compound  symmetry  case  functional  shortest bond length of Ga at the dislocation core [Å]  Löwdin Q(Ga), core site [e]  distance from the dislocation core center to the most stable site [Å]  percentage excess in Voronoi volume at its preferred site in the pristine core [%]
Ta  Im3̄m, no. 229  Ga on Ta's site at the 1/2⟨111⟩ screw dislocation, 1/2⟨111⟩ dislocation, line along ⟨111⟩, one defect every 8.5 Å along the dislocation  DFT (PBEsol)  2.74  -0.78  3.0  0.6